First-principles data

potassium trisulfide (K₂S₃) (space group Cmc2₁), (100) face, 14.3 Å thick film; DFT (PBEsol); ionization potential 4.75 eV
YSc₃AlN₅ (space group Cm), substitutional Si on the N site (SiN) (next to 4 Sc and 2 Y), substituted fraction x = 1/15; DFT (PBEsol); calculated widest gap near the Fermi level 0.316 eV; calculated gap between filled and empty levels 0.000 eV